Calculated properties

[DFT-r2SCAN] Sr2P7Br (P213) (remark: without LO-TO splitting): highest optical phonon frequency at Γ = 467 cm-1
[r²SCAN+U] CoInTeO6 (P312) (remark: without LO-TO splitting): highest optical phonon frequency at Γ = 734 cm-1
[DFT-r2SCAN] GeIO6Rb (P312) (remark: without LO-TO splitting): highest optical phonon frequency at Γ = 714 cm-1
[r²SCAN+rVV10] ScSe2Tl (R-3m) (remark: without LO-TO splitting): highest optical phonon frequency at Γ = 271 cm-1
[DFT-r2SCAN] Al4Gd4O11 (Pm) (remark: without LO-TO splitting): highest optical phonon frequency at Γ = 739 cm-1
[DFT-r2SCAN] O12Sc6Ta (R-3) (remark: without LO-TO splitting): highest optical phonon frequency at Γ = 778 cm-1
[DFT-r2SCAN] Ga2SSe2 (Cc) (remark: without LO-TO splitting): highest optical phonon frequency at Γ = 333 cm-1
[r²SCAN+rVV10] Au3CsS2 (P-3m1) (remark: without LO-TO splitting): highest optical phonon frequency at Γ = 335 cm-1